DFT results

Sn2Cu3Ag3 (Pm), neutral vacancy on the silver sublattice (site 2 of 3), 32-atom cell by r²SCAN => average outward movement of the atoms coordinating the defect site -0.073 angstrom, maximum atomic displacement in the host lattice 0.431 angstrom
sodium hydride (NaH) (Fm-3m), (110) surface, 3.4 Å film by PBE0@PBE => calculated band gap E_g 4.5 eV
Zn5Ca (P6/mmm), aluminum replacing zinc (6-fold site), 6.67% Al by GGA-PBEsol (remark: doubtful) => average DOS within approximately ±0.4 eV of the Fermi level 0.308 states/eV per atom
RuIr (P-6m2) by DFT-LDA => average DOS within approximately ±0.4 eV of the Fermi level 0.952 states/eV per atom
D023 HfAl3 (I4/mmm), Zr substituting for Hf, 12.5% Zr by DFT-LDA => average DOS within approximately ±0.4 eV of the Fermi level 0.277 states/eV per atom
W3MoS8 (Cm), sheet, 2 layers by DFT-LDA (remark: doubtful) => ionization potential (IP) 5.5 eV
Ta3Ga2(100) surface (P4/mbm), 10.2 Å film by RPBE => electron work function 4.2 eV
Zn3CdMg2O6 (P3m1), neutral vacancy on the oxygen sublattice (site 2 of 6), 48-atom cell, from the pure elements by r²SCAN => defect formation enthalpy ΔH_f 4.5 eV
theta-TaN (P-6m2), (11-20) surface, 4.4 Å film by GGA-PBEsol => mean nearest-neighbour (NN) spacing 2.104 angstrom, film thickness measured between the outermost atomic centers 2.761 angstrom, minimum distance between any two atoms 2.060 angstrom
CrWSi4(100) surface (C2/m), 11.5 Å film by rev-vdW-DF2 (remark: doubtful) => electron work function 4.5 eV
Ge3Si3N8 (Pm), tin replacing silicon (site 2 of 3), 1 in 6 by GGA-PBE (remark: doubtful: it includes the strain energy of another functional's geometry) => substitutional energy 4.1 eV
CoFe7 (Im-3m) by GGA-PBE => average DOS within approximately ±0.4 eV of the Fermi level 0.905 states/eV per atom, DOS spin polarization near E_F 13.55 %, largest single-site spin moment (m_max) 2.253 μ_B
Co (Fm-3m) by GGA-PBEsol => net magnetization 1.6 μB per atom; vs measured: saturation moment per atom 1.7 μB (close-packed cubic)
Ti2CN(11-20) surface (R-3m), 4.5 Å film by GGA-PBE => E_surf 3.3 J/m²
WNbS4 (P-6m2), nitrogen replacing sulfur (next to 3 W), 1 in 16 by r²SCAN+rVV10 => average DOS within approximately ±0.4 eV of the Fermi level 0.389 states/eV per atom
MnCdTe2(11-20) surface (P3m1), 9.0 Å film by HSE (remark: not the ground state) => net magnetization 1.2 μB per atom